First-principles data

crystal; system; method; remark; dissociation energy at 0 K [eV]
gas-phase dissociation LaCl2(OEt)⁺ → LaCl2 + OEt⁺ (rearranged); -; ωB97M-V//ωB97X-D3(BJ); not checked against measurements; 2.10
the gas-phase dissociation Mo(vtms)(CO)5⁺ → Mo(CO)5 + SiMe3(vinyl)⁺; vtms: vinyltrimethylsilane; ωB97M-V//ωB97X-D3(BJ); "not checked against measurements; far from the other functionals"; 3.05